## Mg14InBi [P-6m2, no. 187], neutral missing Mg atom (next to 12 Mg), 48-atom cell
DFT-r2SCAN results
remark: doubtful
near-Fermi-level density of states (DOS, window half-width ≈ 0.4 eV): 0.367 states/eV per atom

## Ti6MoFe [I4/mmm], Ta substituting for Mo, 1 in 4
DFT-HSE06 results
remark: doubtful: it includes the strain energy of another functional's geometry
substitution energy E_sub: 1.29 eV

## Heusler YPd2Sn
WC results
heat of formation: -0.92 eV/atom

## BaSrBiCl [Cm, no. 8]
DFT (LDA) results
computed energy gap: 0.67 eV